DFT results

| compound | system | method | remark | EB(Zr 3d5/2) (adsorbate-free surface E_vac = 0, calibrated to one experimental line) [eV] |
|---|---|---|---|---|
| hydroxylated (-111) face of monoclinic-phase ZrO2 bearing 4.5 bridging OH groups per square nanometer | surface Zr atom (bonded to 6 O, and to N of the adsorbate; 1.5 Å below the adsorbate-free surface's top heavy atom; one of 2 alike) beside intact adsorbed ZrCp(NMe2)3, adsorbed at an areal density of 0.75/nm² | PBEsol ΔSCF on r2SCAN+rVV10 geometries | its lab check passed, but had no case like this; partly dissociated, with a bond stretched by over 18%; its calibration, in a metal, may not carry over; a bond of the surface opens; less sure for a transition metal in a compound | 185.73 |